DFT results

Crystal  Space group  System  Theory  Remark  Result
monoclinic TiSn3S4Te4  Cm, #8  neutral S vacancy (site 3 of 3), 24-atom cell, from the pure elements  PET-OMat-S (machine-learned potential)  doubtful: the cell, or its vacuum, may be too small for this result  formation energy 0.2 eV
Sc4Te5Se  C2  -  r2SCAN meta-GGA  -  hole mass (harmonic mean over directions) 0.222 m_e; energy of mixing from Sc2Te3 and Sc2Se3 in the R-3c structure 14.01 meV/atom
In7AlPAs7  Pmm2  neutral P-on-In antisite (site 4 of 7), 32-atom cell, from the pure elements  MS1  doubtful: it includes the strain energy of another functional's geometry  formation energy 2.4 eV
tetragonal Sc2MoSi2 (100) surface  P4/mbm, #127  10.0 Å film  DFT-LDA  -  density of states within about 0.2 eV of the Fermi level 0.826 states/eV per atom